Simulation summary

Compound, Space group, Case, Method, Remark, Theoretical E_gap [eV]
I2O5 (diiodine pentoxide), "P21/c, #14", -, HSE06 hybrid DFT, -, 4.03
BeSiO3, "Ibca, #73", -, HSE06 hybrid DFT, -, 7.68
LuOCl (lutetium oxychloride), "Pmmn, #59", -, DD-r²SCANH with spin-orbit coupling, -, 8.35
PbCuF8, "C2/m, #12", -, HSE06 hybrid DFT, -, 2.14
CaUF6, "Amm2, #38", -, r²SCAN+U, -, 1.92
BaGa2Se4, "I422, #97", -, HSE06 hybrid DFT, -, 2.88
Sm2BeB2O7, "P212121, #19", -, HSE06 hybrid DFT, 4f levels left out, 6.85
LiPbInO4, "Imma, #74", -, HSE06 hybrid DFT, -, 2.59
LuBS3, "Pna21, #33", -, r2SCAN meta-GGA, -, 2.57
BaAgCuO4, "Amm2, #38", -, HSE06 hybrid DFT, -, 2.46
ThRhAs, "F-43m, #216", -, HSE06 hybrid DFT, -, 1.20
CsK2Zn3Sb3, "P63/mcm, #193", -, HSE06 hybrid DFT, -, 1.31
Pa3Ir3Sb4, "I-43d, #220", -, HSE06 hybrid DFT, -, 0.97
AlOF (aluminum oxyfluoride), "P21/c, #14", treated as non-magnetic, HSE06+D3, -, 7.66
post-perovskite CaPtO3, -, -, HSE06 hybrid DFT, -, 3.09
Ba2BiAcO6, C2/m, -, HSE06 hybrid DFT, -, 3.36